Computed values

According to transition-state theory on RPBE with PBEsol's prefactor, a single P adatom on Zr(0001) (remark: the same calculation in r2SCAN+rVV10 missed its lab check on barriers; the program warned about an electronic state; the slab's magnetism may be an artefact; only a scale, as the barrier is under 3 kT) has a rate constant k_hop(400 °C) per path, easiest direction of 4.8e+11 s⁻¹.